| crystal | space group | theory | result | measured |
|---|---|---|---|---|
| Ba3Zn2In2 | No. 12 | r2SCAN | bare intraband plasma frequency ħω_p 2.54 eV; lowest principal unscreened plasma frequency 1.17 eV; lowest plasmon energy 9.11 eV; plasmonic quality factor −ε1/ε2 at 633 nm 0.56; opaque-surface solar absorptance α_sol 44 %; T_vis of a 10 nm film 43 % | - |
| MgHf2Cu6 | P6/mmm | r2SCAN | energy width ΔE of the hyperbolic window 0.00 eV; average interband ε₂ between 800 and 2500 nm 54 | - |
| HfTiTa2B4 | No. 25 | r2SCAN | 44 component of the elastic stiffness tensor in Voigt notation 215 GPa; 55 component of the elastic stiffness tensor in Voigt notation 200 GPa; 66 component of the elastic stiffness tensor in Voigt notation 251 GPa | - |
| MgTiPt2 | No. 123 | r2SCAN | ε2^inter(3 eV) 13; ε2^inter(5 eV) 10 | - |
| KFe(SO4)2 | No. 12 | r²SCAN+U | mean local plus induced spin moment per Fe atom 5 Bohr magnetons | - |
| Y2Ni2Rh5Zn | No. 127 | r2SCAN | reflectivity for light of wavelength 450 nm 57 %; reflectivity for light of wavelength 550 nm 62 %; reflectivity for light of wavelength 633 nm 67 %; reflectivity for light of wavelength 650 nm 67 % | - |
| Hg5Tl2Te | No. 8 | r2SCAN | Te 5s electron count per atom (filled states) 1.8; tellurium 5s band centre (filled states only, Fermi level at zero) -11.08 eV; Te 5p electron count per atom (filled states) 4.6; tellurium 5p band centre (filled states only, Fermi level at zero) -2.38 eV | - |
| Rb3Ac3ZrO8 | No. 166 | r2SCAN | effective mass of conduction electrons within the a–b plane 0.57 m_e; me*[001] 0.61 m_e | - |
| MnFeO(BO3) | No. 62 | r²SCAN+U shifted to the HSE06 gap | calculated absorption onset relative to the band gap 0.32 eV; direct optical absorption onset E_onset at 10 μm⁻¹ 2.27 eV; α_direct at λ = 589 nm 4.2 per μm; ideal solar conversion efficiency of a 0.5 micron thick PV cell without phonon-assisted absorption 21.4 % | - |
| C6H6N6O3 | P21/m | r²SCAN+rVV10 | energy above the ground-state hull 592 meV atom⁻¹; atomisation energy per atom 4.55 eV per atom; theoretical density 1.68 g/cm3 | - |
| C14H15ClN2O | P-1 | r²SCAN+rVV10 shifted to the HSE06 gap | direct optical absorption onset E_onset at 1 μm⁻¹ 2.89 eV; calculated absorption onset relative to the band gap 0.03 eV; direct optical absorption onset E_onset at 10 μm⁻¹ 2.90 eV; α_direct at λ = 589 nm 0.00 per μm; ideal solar conversion efficiency of a 0.5 micron thick PV cell without phonon-assisted absorption 4.8 % | - |
| Ca2Ag2Sn | No. 15 | r2SCAN | mean atoms-in-molecules (AIM) basin volume for Ca 15.2 Å³; mean atoms-in-molecules (AIM) basin volume for Ag 28.1 Å³; mean atoms-in-molecules (AIM) basin volume for Sn 37.0 Å³ | - |
| CsMgVBr6 | No. 5 | r²SCAN+U+rVV10 | modulus of the magnesium nuclear quadrupole coupling e²Qq/h 0.664 MHz; position of the highest-frequency peak in the magnesium NQR spectrum 0.189 MHz; Vzz at the V nucleus 6.73 ×10²¹ V/m²; asymmetry parameter of the electric field gradient at V 0.68; modulus of the vanadium nuclear quadrupole coupling e²Qq/h 8.46 MHz; position of the highest-frequency peak in the vanadium NQR spectrum 1.72 MHz | - |
| SrMg2Zn9 | No. 166 | r2SCAN | reflectivity for light of wavelength 450 nm 75 %; reflectivity for light of wavelength 550 nm 73 %; reflectivity for light of wavelength 633 nm 70 %; reflectivity for light of wavelength 650 nm 69 % | - |
| Sc2MnCo5B2 | No. 127 | r2SCAN | Sc 3d electron count per atom (filled states) 2.0; scandium 3d band centre (filled states only, Fermi level at zero) -2.35 eV; Mn 3d electron count per atom (filled states) 5.7; manganese 3d band centre (filled states only, Fermi level at zero) -2.29 eV; Co 3d electron count per atom (filled states) 7.9; cobalt 3d band centre (filled states only, Fermi level at zero) -1.98 eV | - |
| AmAgZnP2 | No. 156 | r2SCAN | reflectivity for light of wavelength 450 nm 35 %; reflectivity for light of wavelength 550 nm 35 %; reflectivity for light of wavelength 633 nm 31 %; reflectivity for light of wavelength 650 nm 31 % | - |
| YFe2C2 | No. 70 | r2SCAN | average Bader charge of Y 1.72 e; average Bader charge of Fe 0.46 e; average Bader charge of C -1.32 e | - |
| Fe17O18 | No. 2 | r²SCAN+U | mean atomic volume 10.3 Å³ per atom | - |
| Mg3Rh2CuIn3 | P-62m | r2SCAN | PDOS(EF) of rhodium 4d orbitals per eV per atom of Rh 0.49; PDOS(EF) of copper 3d orbitals per eV per atom of Cu 0.059; PDOS(EF) of indium 5s orbitals per eV per atom of In 0.083; PDOS(EF) of indium 5p orbitals per eV per atom of In 0.43 | - |
| La2O2Te | P63/mmc | r2SCAN | mean atoms-in-molecules (AIM) basin volume for La 20.5 Å³; mean atoms-in-molecules (AIM) basin volume for O 16.1 Å³; mean atoms-in-molecules (AIM) basin volume for Te 40.4 Å³ | - |
| Rh2Pt | No. 164 | r2SCAN | dNN(Rh–Rh) 2.65 Å; dNN(Pt–Pt) 2.72 Å | - |
| Na4NpO2(CO3)3 | No. 9 | r²SCAN+U | mean atoms-in-molecules (AIM) basin volume for Na 8.8 Å³; mean atoms-in-molecules (AIM) basin volume for Np 14.0 Å³; mean atoms-in-molecules (AIM) basin volume for C 3.1 Å³; mean atoms-in-molecules (AIM) basin volume for O 16.0 Å³ | - |
| Ni2Pt3Cu3 | No. 71 | r2SCAN | net spin moment 0.00 μB/atom | - |
| Sr2CrO5 | No. 12 | r2SCAN | pressure derivative of the band gap -116 meV/GPa; calculated hydrostatic deformation potential of the gap (dE_g/dlnV) 3.79 eV; calculated slope of the minimum direct gap vs. ln(V/V0) 3.29 eV; bulk modulus 32.6 GPa | - |
| ScSbO4 | No. 65 | HSE06 | calculated band gap 3.46 eV | - |
| MnInF3 | No. 2 | r²SCAN+U+rVV10 | 11 component of the elastic stiffness tensor in Voigt notation 79.3 GPa; 12 component of the elastic stiffness tensor in Voigt notation 35.7 GPa; 13 component of the elastic stiffness tensor in Voigt notation 37.3 GPa; 22 component of the elastic stiffness tensor in Voigt notation 74.4 GPa; 23 component of the elastic stiffness tensor in Voigt notation 28.1 GPa; 33 component of the elastic stiffness tensor in Voigt notation 36.7 GPa | - |
| MnH2Br4 | No. 2 | r²SCAN+U+rVV10 | electron density-of-states effective mass 5.8 m_e; conduction-band effective DOS at 300 K 3.5e+20 per cm³; E(next same-spin CB) − E(lowest CB) 0.28 eV; mh* 1.4 m_e; hole DOS effective mass 4.1 m_e; VB effective density of states at 300 K 2.1e+20 per cm³ | - |
| Ba4Sr15La | P4/mmm | r2SCAN | average Bader charge of Ba 0.39 e; average Bader charge of Sr 0.08 e; average Bader charge of La -2.74 e | - |
| NaGa5I6 | C2/m | r²SCAN+rVV10 | shortest Na–I distance 3.19 Å; shortest Ga–I distance 3.21 Å | - |
| NaGeO(PO4) | No. 15 | r2SCAN | electron density-of-states effective mass 0.56 m_e; conduction-band effective DOS at 300 K 1.1e+19 per cm³; CB1–CB2 separation 2.71 eV; mh* 4.0 m_e; hole DOS effective mass 10 m_e; VB effective density of states at 300 K 8e+20 per cm³ | - |
| Sc3RhIn2 | No. 65 | r2SCAN | plasma frequency ωp 2.80 eV; rms Fermi velocity ⟨v_F²⟩^(1/2) 3.29 ×10⁵ m/s; ρ0λ product 22.3 ×10⁻¹⁶ Ω m²; smallest intraband plasma frequency 2.36 eV; plasma frequency along the direction where it is highest 3.01 eV; resistivity × MFP along the best axis 19.7 ×10⁻¹⁶ Ω m² | - |
| BaO | No. 194 | r²SCAN+rVV10 | shear modulus μ 13.2 GPa; Young's modulus (Y) 37.1 GPa; Poisson's ratio σ 0.40; theoretical density 5.19 g/cm3; bulk modulus 62.9 GPa; universal anisotropy index A^U 8.6 | BaO (Fm-3m): bulk modulus = 70.7 GPa (298 K, adiabatic); BaO (rock salt, Fm-3m): shear modulus = 35.55 GPa (single crystal, 298 K, Hill average from single-crystal constants, ultrasonic pulse), Poisson's ratio = 0.282 (280 K, adiabatic, Hill average of single-crystal constants, ultrasonic pulse), density = 5.992 g/cm³ (298 K, X-ray density) |